{"compound": "ZrAu2", "space_group": "I4/mmm, #139", "experiment": "a = 3.544, c = 8.732 Å (MoSi2 type)", "method": "PBE", "crystal density [g cm⁻³]": 14.09, "mean NN distance [angstrom]": 2.931, "unit cell dimension a [angstrom]": 3.595, "lattice parameter c [angstrom]": 8.852, "mean distance between the zirconium site and the 10 closest atoms [angstrom]": 2.944}
{"compound": "ZrTi2PdSi4", "space_group": "Pm, #6", "system": "+1% biaxial strain parallel to (010)", "method": "PBEsol", "longest Pd–neighbour distance in the first coordination sphere [angstrom]": 2.821, "strain perpendicular to the (010) plane [%]": -0.933}